First-principles data

[PBEsol ΔSCF on r2SCAN geometries] InGaZnO4 (indium gallium zinc oxide) (P2/m), complex of an oxygen vacancy and tin on the gallium site (V_O–Sn_Ga), Ga and Zn ordered in rows, charge +1, on the O site with 2 Ga at 1.88 to 2.15 Å and 2 Zn at 1.97 Å, atom: Sn with 4 O at 2.07 to 2.25 Å, part of the defect (remark: such values missed their lab check, which had only other elements): core-level Sn 3d binding-energy shift (relative to Sn on Ga's site at charge +1) = -0.75 eV
[TASK] V_O with added H near the a-HfO2/a-InGa3Zn2O8 interface, 0.7 Å into the amorphous InGa3Zn2O8 from interface 1 (remark: one site in one model; the passivant doesn't stay bonded at the defect; its depth differs with its charge; the same calculation in HSE06 missed its lab check): transition level above valence band of amorphous InGa3Zn2O8 (+3/+1) = 2.45 eV
[r2SCAN+rVV10] freestanding HfO2 membrane with (-101) faces and 8 cation layers, derived from the monoclinic P21/c polymorph, 2×1 cell, bare (remark: not checked against measurements): spacing between cation layers 1 and 2 (counted from the surface, mean of both faces) = 1.786 Å, spacing between cation layers 2 and 3 (counted from the surface, mean of both faces) = 1.952 Å, spacing between cation layers 3 and 4 (counted from the surface, mean of both faces) = 1.984 Å, spacing between cation layers 4 and 5 (counted from the surface, mean of both faces) = 1.943 Å
[r2SCAN+rVV10] Mo(110) with a terrace I density of 0.9 per nm², etch step *MoI2 + *I → MoI3(g) (the Mo is an adatom, and takes I from the terrace), 1.12 nm² cell (remark: not checked against measurements; the open-shell product is less sure): reaction energy (to the separated products) = 7.63 eV, desorption energy of the gaseous product = 7.30 eV
[r2SCAN+rVV10] one W adatom on freestanding intact graphene with the in-plane lattice expanded by 4% biaxially, where it lands (remark: this method missed its lab check): distance from the sheet's mid-plane = 2.25 Å
[r²SCAN] H interstitial in amorphous In-Ga-Zn-O (In:Ga:Zn = 2:1:3), charge -1, with H bonded to Zn at 1.58 Å, Zn at 1.86 Å, and 2.38 Å from the nearest O (remark: a learned potential made the glass; this method's wavenumbers just missed their lab check): highest harmonic wavenumber of H = 1784 cm-1, Bader charge of H = -0.41 e
[ωB97M-V//ωB97X-D3(BJ)] gaseous NbO(OH), name: hydroxooxoniobium (remark: the singlet is spin-contaminated, so the true gap is probably about twice this): electronic energy of the singlet relative to the triplet = 0.21 eV
[r²SCAN] amorphous In-Ga-Zn-O (In:Ga:Zn = 1:4:1), O atom (neighbours Ga at 1.83 Å (which has 3 O), Ga at 1.86 Å (4 O), Zn at 1.98 Å (4 O); 3.03 Å from the defect) at an O vacancy holding two H (charge +1; as H2; the missing O was bonded to 3 Ga; nearest metals Ga at 1.9 Å, Ga at 2.4 Å, Ga at 2.8 Å, Ga at 3.0 Å and Ga at 3.2 Å) (remark: a learned potential made the glass; this form is never the stable one in HSE06): net s spin on the atom (in its PAW sphere) = 0.007 electrons, net p spin on the atom (in its PAW sphere) = 0.051 electrons
[transition-state theory on r2SCAN+rVV10] methyl-terminated OSG (SiCOH) with Me/Si ≈ 0.33 (Si30C10O55H30 cell), reaction Si-CH3 + H2 → Si-H + CH4 of one molecule with one Si-CH3 bond, at one 1.83 Å bond picked for a low product, with the attacked Si bonded to 3 O and 1 C, and the leaving C to 3 H and 1 Si at angles of 110°, 111° and 112° to the bond (remark: not checked against measurements; the glass is a bond-switching model; other bonds change too; no tunnelling or back reaction): log10 of the prefactor in s⁻¹ (including the zero-point term, 900 °C) = 11.5
[B2GP-PLYP-D3(BJ)//ωB97X-D3(BJ)] I⁺ fragment ion production via e⁻ + MoOI2 → MoOI + I⁺ + 2e⁻ in the gas phase (remark: not checked against measurements; includes a large, rough spin-orbit shift): thermochemical threshold energy at 0 K = 13.57 eV
[B2GP-PLYP-D3(BJ)//ωB97X-D3(BJ)] H⁺ fragment ion production via e⁻ + HOCO → CO2 + H⁺ + 2e⁻ in the gas phase, parent molecule: hydroxyformyl radical (remark: not checked against measurements): thermochemical threshold energy at 0 K = 13.43 eV
[LDA] rutile TiO2 with 2 Al for Ti and 1 O vacancy in 24 formula units, lowest arrangement found, stress-free, space group Amm2, the ideal rutile cell's axes a ≤ b (remark: the same calculation in PBEsol on the r2SCAN+rVV10 structure missed its lab check): optical permittivity along a = 6.62, optical permittivity along b = 6.62, optical permittivity along c = 8.02
[rev-vdW-DF2//r2SCAN+rVV10] initially bare Al(111), after adsorbing 7.3 H per nm², removal of one surface atom as AlH3(g), 0.83 nm² cell (remark: not checked against measurements; a rebuilt layer, which a real surface needn't reach; an upper bound): removal energy (at the easiest site found, with any ligands taken from the surface) = 1.57 eV
[r2SCAN+rVV10] GeH4/NH-terminated TiN(111), NH filling the next N layer, coverage 1.08 per nm², intact (remark: not checked against measurements; an idealized termination): adsorption energy (negative if bound) = -0.22 eV
[r2SCAN+rVV10] t-HfO2:Ca (P42/nmc) with 3.12% Ca on the cation sublattice and 1.56% charge-compensating V_O on the O sublattice, clamped to the polar phase's (111) plane at +2% biaxial strain, in its own lowest orientation, one quasi-random Hf31CaO63 cell (remark: the tetragonal cell is distorted, and is tetragonal only on average): volume per cation site = 33.65 Å³, mean in-plane stress (positive if tensile) = 2.6 GPa
[RPBE ΔSCF on r2SCAN+rVV10 geometries] adsorbate-free cubic-phase TaN(100) with structural distortion, C atom (bonded to 3 H and Al) of intact adsorbed AlMe3, coverage 0.65 per nm² (remark: its lab check passed, but had no case like this; the thin slab distorts; the surface is metastable, as it has a lower form; the slab is probably too thin, so it may be 0.4 eV off): core-level C 1s binding energy (from the Fermi level, calibrated to one measured line) = 284.26 eV